Calculated properties

Task: estimate the HSE06 hybrid DFT result for a Zn vacancy (VZn) in InGaZnO$_4$ (indium gallium zinc oxide) (#10) (Ga and Zn ordered in rows, charge +1, spin 1/2, about C1 symmetry, nucleus: O with 2 Ga at 1.82 to 1.99 Å and 1 Zn at 1.92 Å, 2.93 Å from the atom with the most spin) (remark: the state is in doubt).
Answer: isotropic ¹⁷O hyperfine coupling a -3.01 MHz, axial ¹⁷O hyperfine coupling b (A∥ = a + 2b) -2.35 MHz, quadrupole coupling eQVzz/h of ¹⁷O 3.79 MHz, field-gradient asymmetry η 0.78, net spin on the atom (in its Voronoi cell) 0.012 electrons and net p spin on the atom (in its PAW sphere) 0.011 electrons

Task: estimate the r2SCAN on HSE06 geometries result for the Co interstitial ($\mathrm{Co_{i}}$) in baddeleyite-type HfO$_2$ (charge 0, spin 1/2, about C1 symmetry, nucleus: O with 4 Hf at 2.10 to 2.29 Å, 2.89 Å from the atom with the most spin) (remark: in a test radical the isotropic part was over 25% off the all-electron value).
Answer: isotropic ¹⁷O hyperfine coupling a 11.6 MHz and axial ¹⁷O hyperfine coupling b (A∥ = a + 2b) 3.50 MHz

Q: What does DD-PBE0 on HSE06 geometries give for a defect pair of an Al substitutional on Si and the F interstitial ($\mathrm{Al_{Si}}$–$\mathrm{F_{i}}$) in quartz (O$_2$Si) (#154) (charge +1, spin 1/2, about C1 symmetry, nucleus: O with 2 Si at 1.59 to 1.63 Å, 2.62 Å from the atom with the most spin) (remark: a lower, rearranged state exists; HSE06, which gave the structure, may spread the hole too far)?
A: The isotropic ¹⁷O hyperfine coupling a is -0.68 MHz, the axial ¹⁷O hyperfine coupling b (A∥ = a + 2b) is -3.12 MHz, the quadrupole coupling eQVzz/h of ¹⁷O is -5.32 MHz and the net spin on the atom (in its Voronoi cell) is 0.014 electrons.

Task: estimate the r2SCAN on HSE06 geometries result for a defect pair of a N substitutional on O and a N substitutional on O (NO–NO) in wurtzite OZn (charge -1, spin 1/2, about Cs symmetry, nucleus: O with 4 Zn at 1.96 to 2.02 Å, 3.22 Å from the atom with the most spin, mean of 2 alike) (remark: in a test radical the isotropic part was over 25% off the all-electron value).
Answer: isotropic ¹⁷O hyperfine coupling a -6.43 MHz and axial ¹⁷O hyperfine coupling b (A∥ = a + 2b) -3.32 MHz